Computed values

Task: estimate the SevenNet-0 (machine-learned potential) result for GaAlTi4O2 (#164) ((2,2) superlattice).
Answer: volume per atom 13.1 Å3/atom

Q: What does r2SCAN+rVV10 give for CuSrBaO3 (#59) ((2,2) superlattice) (remark: doubtful: it includes the strain energy of another functional's geometry)?
A: The formation enthalpy is -2.30 eV/atom.

Q: What does DFT-r2SCAN give for TiMnCo4Sn2 (P4/mmm) (1 + 1 superlattice)?
A: The net spin moment is 0.88 μB/atom.

Task: estimate the DFT-PBEsol result for Co2Ru3Os3Sc4 (#166) ((2,2) superlattice).
Answer: near-Fermi-level density of states (DOS, window half-width ≈ 0.4 eV) 0.984 states/eV per atom, spin polarisation of the electronic states near the Fermi level -14.54 % and maximum local spin moment 0.563 μB

Task: estimate the AM05 result for NiUP2 (#129).
Answer: net spin moment 0.26 μB/atom

Q: What does DFT-PBEsol give for Al3Rh2Ir (#123)?
A: The single-crystal elastic constant C33 is 346.2 GPa, the single-crystal elastic constant C44 is 126.7 GPa, the frequency of the highest optical mode at Γ in the computed cell is 413.9 1/cm, the VRH Poisson's ratio is 0.284, the longitudinal sound velocity vl (polycrystalline) is 6.110 km s⁻¹ and the polycrystalline transverse sound velocity is 3.358 km s⁻¹.

Task: estimate the r2SCAN+SOC result for AuSrP (#119) (remark: doubtful: it includes the strain energy of another functional's geometry).
Answer: formation enthalpy -0.97 eV/atom

Task: estimate the PBEsol+DMFT result for NiB (Cmcm).
Answer: largest long-lived d-shell local moment in the paramagnetic state 0.028 μB, max. d-shell μ_inst 1.054 μB and effective mass enhancement 1.164

Task: estimate the MS2 result for RbBrCl2 (#166).
Answer: effective mass of electrons 1.16 m0

Q: What does DFT-PBEsol give for CoPtCu (C2/m)?
A: The formation enthalpy is -0.01 eV/atom.

Task: estimate the SOGGA result for SrFeCoP2 (I-4m2).
Answer: volume per atom 15.7 Å3/atom

Q: What does DFT-r2SCAN give for Co2TiSi2 (I4/mmm)?
A: The calculated Eg is 0.00 eV.

Task: estimate the PBEsol+DMFT result for TiNbCo4 (Pmma) (2 + 2 superlattice).
Answer: largest long-lived d-shell local moment in the paramagnetic state 0.319 μB, max. d-shell μ_inst 1.766 μB and effective mass enhancement 1.460

Q: What does DFT-r2SCAN give for ordered ZnGa0.5Al0.5 (#12)?
A: The formation enthalpy is 0.07 eV/atom.

Q: What does DFT-r2SCAN give for GaZnTi4N2 (#164) ((2,2) superlattice)?
A: The near-Fermi-level density of states (DOS, window half-width ≈ 0.4 eV) is 0.438 states/eV per atom.

Task: estimate the OFR2 result for PtGe2 (#225).
Answer: formation enthalpy -0.29 eV/atom

Q: What does DFT-PBEsol give for Ga2AuRe (#51)?
A: The volume per atom is 15.8 Å3/atom.

Q: What does DFT (LDA) give for ordered Ba0.5Sr0.5C2 (#8) ((1,1) superlattice)?
A: The volume per atom is 19.9 Å3/atom.

Q: What does DFT-PBEsol give for CoFeC (#10) ((1,1) superlattice)?
A: The formation enthalpy is 0.00 eV/atom.

Task: estimate the MS-PBEl result for Pt2SrSb2 (#129) (remark: doubtful: it includes the strain energy of another functional's geometry).
Answer: formation enthalpy -0.82 eV/atom

Q: What does WC give for GaInZnCu4Mn (#123) ((1,1) superlattice)?
A: The calculated Eg is 0.00 eV.

Q: What does r2SCAN-L give for ordered Mo0.5W0.5Ge2 (#65) ((1,1) superlattice)?
A: The near-Fermi-level density of states (DOS, window half-width ≈ 0.4 eV) is 0.258 states/eV per atom.

Task: estimate the HISS result for Nb2Hf (#63).
Answer: calculated Eg 0.00 eV

Task: estimate the SCAN+rVV10 result for NiCoMo2 (#139).
Answer: near-Fermi-level density of states (DOS, window half-width ≈ 0.4 eV) 0.646 states/eV per atom, spin polarisation of the electronic states near the Fermi level 27.74 % and maximum local spin moment 1.315 μB

Measurements on ZrO2 (P42/nmc) find a band gap of 5.8 eV (tetragonal).
Q: What does WC give for ZrO2 (#137)?
A: The calculated Eg is 4.01 eV.

Q: What does DFT-PBEsol give for CdAuSc2 (#123)?
A: The calculated Eg is 0.00 eV.

Task: estimate the DFT-HSE06 result for MoReB2 (#13) ((2,2) superlattice) (remark: doubtful: it includes the strain energy of another functional's geometry).
Answer: formation enthalpy -0.34 eV/atom

Q: What does mTASK give for zircon-type CrYO4?
A: The net spin moment is 0.17 μB/atom.

Q: What does r2SCAN+rVV10 give for a sheet of SnAt2 (two layers, turned 180°, At over Sn)?
A: The EA is 3.84 eV.

Q: What does WC give for Ru3V (#221)?
A: The near-Fermi-level density of states (DOS, window half-width ≈ 0.4 eV) is 1.153 states/eV per atom.

Q: What does PET-OMat-S (machine-learned potential) give for Al2Co2Sc (#139)?
A: The volume per atom is 15.4 Å3/atom.

Q: What does DFT-PBEsol give for Sc2AsBi (#166)?
A: The volume per atom is 22.8 Å3/atom.